DFT results

A (11-20) slab of trigonal AlIn2P2As (P3m1, #156) (8.3 Å film) was studied in r²SCAN+D3(BJ) (remark: doubtful: it includes the strain energy of another functional's geometry), where its γ_surf equals 0.86 J/m².
A (110) slab of cubic gallium antimonide (6.6 Å film) was studied in PBE+D3(BJ) (remark: doubtful: it includes the strain energy of another functional's geometry), where its γ_surf equals 0.66 J/m².
Within DFT-PBEsol, the (11-20) surface of PtSeTe (P3m1) (7.9 Å film) (remark: doubtful: it includes the strain energy of another functional's geometry) is found to have a γ_surf of 0.96 J/m².
Within DFT-PBEsol, a (11-20) slab of rhombohedral Ni2LaSi (R-3m, #166) (6.0 Å film) is found to have a γ_surf of 1.63 J/m².
Within PBEsol+D3(BJ), a (010) slab of monoclinic Zn3Mg3SSe5 (Cm, #8) (18.5 Å film) (remark: doubtful: it includes the strain energy of another functional's geometry) is found to have a γ_surf of 0.63 J/m².
The (100) surface of Pd5Cu2 (C2/m) (10.9 Å film) was studied in DFT-PBEsol (remark: doubtful: it includes the strain energy of another functional's geometry), where its γ_surf equals 1.87 J/m².
Within DFT-PBEsol, the (11-20) surface of ZrBeSi (P63/mmc) (3.7 Å film) is found to have a γ_surf of 2.43 J/m².
Within DFT-PBEsol, a (100) slab of θ-CuAl2 (12.0 Å film) is found to have a γ_surf of 1.55 J/m².
Within PET-OMat-S (machine-learned potential), a (11-20) slab of rhombohedral ordered Mg0.75Zn0.25O (R-3m, #166) (7.6 Å film) is found to have a γ_surf of 1.95 J/m².
Experiment gives Fe (bcc, Im-3m) a mean surface energy of 2.1 J/m². A (110) slab of cubic iron (Fe) (Fm-3m, #225) (7.2 Å film) was studied in CHGNet 0.3.0 (machine-learned potential), where its γ_surf equals 1.78 J/m².
Within DFT-PBE, a (11-20) slab of wurtzite copper(I) chloride (P63mc, #186) (7.4 Å film) (remark: doubtful: it includes the strain energy of another functional's geometry) is found to have a γ_surf of 0.02 J/m².
Experiment gives Al (Fm-3m) a mean surface energy of 0.98 J/m² (solid-vapor surface). A (001) slab of cubic aluminum (Al) (Fm-3m, #225) (18.1 Å film) was studied in DFT-PBEsol, where its γ_surf equals 1.15 J/m².
A (11-20) slab of trigonal FeMnTe2 (P-3m1, #164) (8.3 Å film) was studied in DFT-PBE, where its γ_surf equals 0.59 J/m².
A (11-20) slab of trigonal Al2GaSb3 (P3m1, #156) (10.9 Å film) was studied in DFT-PBE (remark: doubtful: it includes the strain energy of another functional's geometry), where its γ_surf equals 0.51 J/m².
A (110) slab of Heusler AlNi2Mn (6.1 Å film) was studied in DFT (LDA) (remark: doubtful: it includes the strain energy of another functional's geometry), where its γ_surf equals 2.39 J/m².
Within DFT-r2SCAN, a (001) slab of ε-FeSi-type nickel monosilicide (4.5 Å film) is found to have a γ_surf of 1.03 J/m².
Within PBE+D3, a (11-20) slab of rhombohedral Cu2SeBr (R3m, #160) (5.8 Å film) is found to have a γ_surf of 0.52 J/m².
Within DFT (LDA), a (001) slab of rocksalt zinc oxide (Fm-3m, #225) (12.8 Å film) (remark: doubtful: it includes the strain energy of another functional's geometry) is found to have a γ_surf of 0.99 J/m².
A (11-20) slab of trigonal ordered Cd0.5Zn0.5S0.5Se0.5 (P3m1, #156) (8.2 Å film) was studied in DFT (LDA) (remark: doubtful: it includes the strain energy of another functional's geometry), where its γ_surf equals 0.34 J/m².
Within CHGNet 0.3.0 (machine-learned potential), a (010) slab of monoclinic ordered Hf0.5Ti0.5O2 (Pc, #7) (5.0 Å film) is found to have a γ_surf of 0.62 J/m².
A (110) slab of cubic nickel monoaluminide (NiAl) (P213, #198) (9.8 Å film) was studied in DFT-PBE, where its γ_surf equals 2.08 J/m².
Within PET-OMAD-S (machine-learned potential), a (010) slab of orthorhombic PtIrSi2 (Pmc21, #26) (18.1 Å film) is found to have a γ_surf of 2.36 J/m².
A (110) slab of orthorhombic CSi2 (Imma, #74) (5.1 Å film) was studied in DFT-PBEsol, where its γ_surf equals 1.27 J/m².
A (110) slab of cubic Pd2LiSb (Fm-3m, #225) (4.5 Å film) was studied in WC, where its γ_surf equals 0.91 J/m².